{"compound": "initially bare hexagonal La2O3(0001), after replacing 7.5 O per nm² by 2 Cl each", "system": "reaction O(surface) + Cl2(g) → 2 Cl(surface) + 1/2 O2(g), 1.20 nm² cell", "method": "rev-vdW-DF2//r2SCAN+rVV10", "remark": "not checked against measurements; a rebuilt layer, which a real surface needn't reach", "mean reaction energy (from zero up to this coverage) [eV]": -1.85}